Calculated properties

| formula | symmetry | system | method | result |
|---|---|---|---|---|
| Sr2OCl2 | Cmmm | on the lattice of Ba2OCl2 | r2SCAN meta-GGA | mean distance to the nearest neighbour 2.819 Å; mean distance from the Sr site to its 2 nearest neighbours 2.493 Å |
| Fe-Co-Pd-Ni compound Fe3CoPdNi | Cm, no. 8 | under uniaxial strain of +2.4% in the [001] direction, other dimensions fixed | DFT (PBEsol) | mean distance to the nearest neighbour 2.510 Å; shortest distance from Ni to its first shell of neighbours 2.503 Å; longest distance from Ni to its first shell of neighbours 2.700 Å |
| Mg-Cu-Sn compound Mg6CuSn | Amm2, no. 38 | +3% (001) biaxial strain, out-of-plane dimension fixed | DFT (PBE) | mean distance to the nearest neighbour 2.967 Å; shortest distance from Cu to its first shell of neighbours 2.780 Å; longest distance from Cu to its first shell of neighbours 3.641 Å |
| thulium magnesium mercury sulfide (Tm4MgHgS8) | F-43m, no. 216 | constrained to the Tm4CdHgS8 lattice | DFT-LDA | mean distance to the nearest neighbour 2.542 Å; mean distance from the Mg site to its 4 nearest neighbours 2.469 Å |